Calculations on MnPdHg8 (I4/mmm) with DFT-r2SCAN yield a cell volume per atom of 25 Å³/atom.